Computed values

According to r2SCAN+rVV10, the reaction O-H* + AsH3 → O-AsH2* + H2 on dried amorphous SiO2 with 1.4 × 10¹⁴ free OH/cm² and strained, exposed surface Si (in-plane cell area 1.45 nm²) (remark: one patch of a glass that a learned potential made; the slab has a lower form) has a H-H separation at the saddle point (bond formed in the reaction) of 0.86 Å, a dTS(As–O) of the bond formed in the reaction of 2.34 Å, a dTS(O–H) of the bond cleaved in the reaction of 1.45 Å, a dTS(As–H) of the bond cleaved in the reaction of 1.99 Å and a lower bound on the magnitude of the imaginary vibrational frequency at the transition state of 1046 cm-1.